Computed values

With rev-vdW-DF2, we obtain for WMo3O8 in P-6m2 (+1% uniaxial strain along [1-100]) a hole mass (harmonic mean over directions) of 0.553 m_e, an energy relative to the unstrained cell of 1.423 meV/atom and a uniaxial stress, positive in tension of 4.143 GPa.